Simulation summary

At the MS1 level, cubic ordered AgTa₀.₇₅Nb₀.₂₅O₃ in Im-3m shows a m_h* (harmonic average over directions) of 1.621 m0. At the rVV10 level, a sheet of monoclinic gallium sesquiselenide in C2/m (1 layer) shows a m_h* (harmonic average over directions) of 0.378 m0. According to MGGAC, HfS2 in R-3m has a m_h* (harmonic average over directions) of 0.894 m0. According to r²SCAN, monoclinic NbTaAlScO₈ in Cm (remark: doubtful) has a m_h* (harmonic average over directions) of 3.311 m0.